Computed values

We ran r2SCAN on LiBa4CuO10C2 (I-42m) and found that its modulus of rigidity is 37 GPa and its modulus of elasticity is 96 GPa.
We ran r2SCAN+U on Co8P4O16BrF3 (P1) and found that its volume is 12 Å3/atom.
We ran r2SCAN+rVV10 on MoIn24As7Te24 (Cm) and found that its volume is 33 Å3/atom.
We ran r2SCAN on TlSbTe2 (R-3m) and found that its enthalpy of formation is -0.3 eV atom⁻¹.
We ran r2SCAN, over all directions on ZrSnTe4 (Cmc21) and found that its CBM effective mass is 0.43 mₑ.
When La2Ni4Sn3Ge (P-4m2) is calculated with r2SCAN, the volume is 20 Å3/atom.
We ran r2SCAN+U (on a learned potential's structures, which DFT didn't relax again where its forces were small, with any size correction from that potential's own relaxations) on Mg3MnO4 (R-3m) (ion: H, by: interstitial, directions: 1) and found that its interstitial H migration barrier along the lowest-energy path is 0.319 eV.
We ran r2SCAN+U on Zr8Al3Fe4BiCa12Si4O48 (C2) and found that its enthalpy of formation is -3.3 eV atom⁻¹.
We ran r2SCAN on a (221)-oriented Cu3Au-type Pt3Sc surface and found that its surface energy σ is 2.1 J/m2.
When VMg2O3 (Immm) is calculated with r2SCAN+U, the site magnetic moment (max.) is 2.18 μB, the saturation magnetic polarisation Js is 0.00 T and the E(lowest non-FM order) − E(FM) is -173 meV per magnetic atom.
When CuTe8S7O32 (P1) is calculated with r2SCAN (remark: the magnetic order is undecided), the net magnetic moment μ is 0.0 μB/atom.
When AgLa3SiS7 (P63) is calculated with HSE06, the calculated electronic band gap is 2.8 eV.
When a (100)-oriented AlGa2N3 surface (Cmc21) is calculated with HSE06, as a correction to r2SCAN+rVV10, the IP_HSE06 is 6.68 eV and the electron affinity χ of the lowest-energy surface calculated with HSE06 is 2.63 eV.
When Mo2O3 (R-3c) is calculated with HSE06, the calculated electronic band gap is 0.0 eV.
When a gallium atom occupying a silicon lattice site in ordered Cd0.5Zn0.5SiP2 (I-4) is calculated with r2SCAN, against HSE06's band edges, the donor ionisation energy (EC − ED) is 1.93 eV, the acceptor ionisation energy (EA − EV) is 0.21 eV and the ionisation energy of the defect's deepest level with respect to the closer band edge is 0.21 eV.
When Ti4FeS8 (C2/m) is calculated with r2SCAN, the calculated density is 3.57 g/cm3, the E_coh per atom is 5.04 eV atom⁻¹ and the total density of states (TDOS) at EF is 0.442 per eV per atom.